When the Σ5 (310)[001] symmetric tilt coincidence-site-lattice boundary in CsCl-type RuAl with Cu occupying the Ru site (one solute atom per 0.84 nm²) is calculated with DFT-PBEsol (remark: not checked against measurements), the energy change on moving the solute from a substitutional site in bulk RuAl to the most stable segregation site is 0.00 eV.